With HSE, we obtain for RbBiSi2O6 (space group C2) a computed direct band gap of 5.52 eV.
With HSE, we obtain for BaLu2MgO5 (space group Pnma) a mean atomic volume of 13.3 A^3/atom.
Calculations on Sr(OH)2 (space group Cm) with r²SCAN+rVV10 yield a ρ of 3.10 g/cm3, an energy relative to competing phases of 48 meV/atom and a cohesive energy of the solid of 4.43 eV per atom.
With GGA-PBE, we obtain for URu2In (space group Pa-3) a ΔHf of -0.17 eV per atom.